{"compound": "gallium antimonide (GaSb)", "system": "(110) surface, 17.6 Å film", "method": "DFT-PBE", "valence band maximum below the vacuum level [eV]": 4.46, "measured": "ionisation energy 4.76 eV (single crystal, (110) face, photoelectric threshold)"}
{"compound": "Bi2Sb2Se3Te3", "space_group": "C2/m", "system": "sheet, 2 layers", "method": "PBE+D3(BJ)", "valence band maximum below the vacuum level [eV]": 4.99}
{"compound": "ZnSO4", "space_group": "I-4, tetragonal", "system": "(100) surface, 5.0 Å film", "method": "DFT-PBE", "valence band maximum below the vacuum level [eV]": 8.21}
{"compound": "alpha-V2O5", "space_group": "Pmmn, orthorhombic", "system": "(010) surface, 5.8 Å film", "method": "PW91", "valence band maximum below the vacuum level [eV]": 6.43}
{"compound": "ordered Ge0.5Si0.5O2", "space_group": "Cmmm, orthorhombic", "system": "(010) surface, 15.3 Å film", "method": "DFT-PBE", "valence band maximum below the vacuum level [eV]": 7.85}
{"compound": "lithium carbide (LiC)", "space_group": "Immm, orthorhombic", "system": "(010) surface, 16.9 Å film", "method": "PBEsol+D3", "valence band maximum below the vacuum level [eV]": 6.13}
{"compound": "PbSn2SSe2", "space_group": "P-3m1, trigonal", "system": "(10-10) surface, 14.5 Å film", "method": "DFT-PBE", "valence band maximum below the vacuum level [eV]": 4.45}
{"compound": "BiSbSe2Te", "space_group": "R3m, rhombohedral", "system": "2D form, 1 layer", "method": "PBE+D3(BJ)", "valence band maximum below the vacuum level [eV]": 5.57}
{"compound": "corundum-type In2O3", "system": "(0001) surface, 9.8 Å film", "method": "DFT (LDA)", "valence band maximum below the vacuum level [eV]": 6.80, "measured": "In2O3 (Ia-3): ionisation energy 8.15 eV"}
{"compound": "chalcopyrite BeSnAs2", "space_group": "I-42d, tetragonal", "system": "(110) surface, 11.9 Å film", "method": "DFT-PBEsol", "valence band maximum below the vacuum level [eV]": 4.90}
{"compound": "H-LaBO3", "space_group": "P2_1/m, monoclinic", "system": "(010) surface, 7.7 Å film", "method": "PBE0@PBE", "valence band maximum below the vacuum level [eV]": 7.88}
{"compound": "PdSeS", "space_group": "P2_12_12_1, orthorhombic", "system": "(010) surface, 8.7 Å film", "method": "DFT-PBEsol", "valence band maximum below the vacuum level [eV]": 4.81}